PBEsol run on D019 trititanium aluminide, shear strain of +1.8% between the [1-100] and [0001] directions finished: energy relative to the unstrained cell = 1.023 meV/atom, shear stress = 1.135 GPa
r2SCAN run on gallium niobate (C2/m), (001) plane strained biaxially by +4.5% finished: energy relative to the unstrained cell = 48.95 meV/atom, mean in-plane stress, positive in tension = 12.38 GPa